LaGe (space group Cmcm) by r²SCAN => mean phonon frequency (La) 101 cm-1, mean phonon frequency (Ge) 131 cm-1
Zn2SiS4 (space group I-42m) by r²SCAN (remark: signs depend on the cell's orientation) => Pockels coefficient (r41) -2.56 pm/V, Pockels coefficient (r63) -2.31 pm/V
La3CuSnSe7 (space group P63) by r2SCAN+rVV10 (remark: without LO-TO splitting) => highest zone-center phonon 264 cm-1
Ba2La2Se5 (space group Cmce) by r2SCAN and r2SCAN+rVV10 => static dielectric constant 17.2